Simulation summary

| crystal | case | method | remark | solute energy at the most stable free-surface site on either side of the fracture, relative to substitutional solution in bulk Ir (negative = segregates) [eV] |
|---|---|---|---|---|
| Ta at the Σ9 (221)[1-10] symmetric tilt grain boundary in fcc Ir | one solute atom per 0.89 nm² | r2SCAN | not checked against measurements | -0.52 |